Computed values

SiH4 adsorbed on bare amorphous Al2O3, coverage 0.90 per nm², intact | r2SCAN+rVV10 (remark: not checked against measurements; one small patch, and a learned potential made the glass; at best metastable, as a reacted form is lower in r2SCAN+rVV10) | adsorption energy (negative if bound): -0.40 eV
NF₃ on Si(100)(2×1) with a single OH and a single H on each dimer, the OH groups aligned on one side of the row, adsorbed without dissociation, 0.85/nm² | ωB97M-V//r2SCAN+rVV10 (remark: not checked against measurements; at best metastable, as a reacted form is lower in r2SCAN+rVV10) | adsorption energy (negative if bound): -0.21 eV